MoO2I2* → MoOI2* + O* on Mo(110) precovered with 10.7 O/nm² (periodic surface cell of 1.12 square nanometres) was studied in harmonic transition-state theory on optB88-vdW//rev-vdW-DF2 (remark: the same calculation in rev-vdW-DF2 missed its lab check on clean surfaces' barriers; the layer rearranges into a higher form than its reference, and a lower one may exist; it may split as it lands; the layer has a lower arrangement that the search missed; the barrier may be far too high, as the path may not begin at the reactant's lowest pose), where its 200 °C forward rate constant, log10(k/s⁻¹) equals 7.1, its 300 °C forward rate constant, log10(k/s⁻¹) equals 8.0 and its 400 °C forward rate constant, log10(k/s⁻¹) equals 8.7.

Within DD-r2SCAN, S_O in rutile SnO2 (P42/mnm) (spin-polarized, total moment 0 μB at charge state +2 and 1 μB at charge state +1, not the lowest-energy structure but a metastable one at charge state +2) (remark: one charge is never the lowest (negative U)) is found to have a (2+/+) charge transition level above the VBM of 1.53 eV and a (2+/+) charge transition level below the CBM of 2.46 eV.

Within HSE06 hybrid DFT, Ge on Al's site next to Mg on Al's site in alpha-Al2O3 (R-3c) (in its lowest form at each charge) (remark: not checked against measurements) is found to have a relaxation volume in charge state +1 with the Fermi level at the valence band maximum of 6.8 Å^3 and a V_rel (q = +1, EF = CBM) of 15.0 Å^3.

Si on Ga's site next to a vacancy of P in zinc-blende GaP (F-43m) (charge -1, spin 1/2, about C1 symmetry, nucleus: Si with 3 P at 2.32 to 2.36 Å, part of the defect, 3.49 Å from the atom with the most spin) was studied in r2SCAN on HSE06 geometries (remark: a lower, rearranged state exists), where its atomic spin population (Voronoi partitioning) equals 0.051 electrons.

A surface Hf atom (bonded to 6 O, and to Cl of the adsorbate; 1.3 Å below the adsorbate-free surface's top heavy atom; one of 3 alike) beside the adsorbed product of the step SiCl4 → SiCl3* + Cl* on clean monoclinic HfO2(-111) surface (surface coverage 0.76 nm⁻²) was studied in r2SCAN ΔSCF on r2SCAN+rVV10 geometries (remark: its lab check passed, but had no case like this; its calibration, in a metal, may not carry over; the product may have lower forms; less sure for a transition metal in a compound), where its Hf 4f7/2 binding energy (referenced to the vacuum level of the adsorbate-free surface, calibrated to one measured line) equals 21.65 eV.

The ligand transfer F* + AlCl(CH3)2 → Cl* + AlF(CH3)2, which hands Cl to a top In atom (originally bonded to 6 F; already with 1 Cl in place of as many F) on InF3(01-12) (1.17 nm² cell) was studied in rev-vdW-DF2//r2SCAN+rVV10 (remark: not checked against measurements), where its energy of the deepest minimum found relative to the separated reactants equals -2.37 eV.

the reaction Rh(Me-amd)(CO)2* → Rh(Me-amd)(CO)* + CO* on Rh(111) precovered with 23.5 B per nm² (1.57 nm² cell, Me-amd: N,N'-dimethylacetamidinate) was studied in optB88-vdW//rev-vdW-DF2 (remark: the same calculation in rev-vdW-DF2 missed its lab check on clean surfaces' barriers; the surface itself rearranges; an adsorbed state may be short-lived; the layer has a lower arrangement that the search missed; the search may have missed a lower arrangement of the layer), where its energy barrier for the surface reaction from the adsorbed initial state equals 1.40 eV.

Within RPBE//rev-vdW-DF2, the reaction MoO2Br2* + SiI3* → MoO2Br* + SiBrI3* on Si-terminated hexagonal MoSi2(10-11) (remark: the surface itself rearranges; an adsorbate has partly split; close to its periodic image, so may depend on the cell's size; further bonds break past the saddle) is found to have an activation barrier from reactants adsorbed at infinite separation of 1.14 eV.